{"compound": "beta-Ga₂O₃", "space_group": "C2/m, monoclinic", "system": "(100) biaxial strain, ε = +3%", "method": "HSE06@PBE", "computed E_g [eV]": 3.79, "expt.": "unstrained Ga2O3 (monoclinic, C2/m): band gap = 4.9 eV"}
{"compound": "V₂BiTaO₁₀", "space_group": "Pm, monoclinic", "method": "GGA-PBE", "remark": "doubtful: the gap is so narrow that the bands may be crossed or inverted", "computed E_g [eV]": 0.10}
{"compound": "SnZnO2", "space_group": "P4mm", "system": "at 2 GPa", "method": "r2SCAN+D3(BJ)", "computed E_g [eV]": 1.29}
{"compound": "CuNa₃Cl₄", "space_group": "P4̄3m, cubic", "method": "HSEsol", "computed E_g [eV]": 3.55}
{"compound": "NbK₃O₈", "space_group": "I4̄2m, tetragonal", "method": "HSE06@PBE", "computed E_g [eV]": 5.10}
{"compound": "AlGaN₂", "space_group": "P3m1, trigonal", "system": "(0001) biaxial strain, ε = +1.2%", "method": "PBE+D4", "computed E_g [eV]": 2.27}
{"compound": "MgCd₂Se₃", "space_group": "P3m1, trigonal", "method": "r2SCANh", "computed E_g [eV]": 2.13}
{"compound": "Pb2SnZr3O9", "space_group": "P-3m1", "method": "RPBE", "computed E_g [eV]": 2.32}
{"compound": "GeSb₂Te₄", "system": "sheet", "method": "HSE06@PBE", "remark": "doubtful: the step to a band edge, which was taken from another method's bands, may not hold here", "computed E_g [eV]": 1.07}
{"compound": "La₂O₃", "space_group": "P3̄m1, trigonal", "system": "with the lattice vectors of Y₂O₃", "method": "GGA-PBE", "computed E_g [eV]": 3.49, "expt.": "unstrained La2O3 (hexagonal, P-3m1): band gap = 5.8 eV"}
{"compound": "TlAlSb2", "space_group": "P-4m2", "method": "HSE06", "computed E_g [eV]": 0.16}
{"compound": "Mg₃CdO₄", "space_group": "P4̄m2, tetragonal", "method": "PBE0@PBE", "computed E_g [eV]": 3.91}
{"compound": "Ti2NbMoC4", "space_group": "R3m", "system": "+6.75% shear strain between [0001] and [1-100]", "method": "LDA", "computed E_g [eV]": 0.00}
{"compound": "Na3SbO3", "space_group": "I-43m", "method": "r²SCAN", "computed E_g [eV]": 3.36}
{"compound": "PbCdMgGeO₆", "space_group": "R3, rhombohedral", "method": "HSE06@PBE", "computed E_g [eV]": 1.86}
{"compound": "Tl₂PBr", "space_group": "P4/mmm, tetragonal", "system": "with the lattice vectors of Sc₂PBr", "method": "GGA-PBEsol", "computed E_g [eV]": 0.00}